Simulation summary

MgV0.25Al1.75O4 in Fd-3m, random substitutional alloy by r2SCAN+U => mean nearest neighbour distances (V–O) 2.01 Å, mean nearest neighbour distances (Al–O) 1.92 Å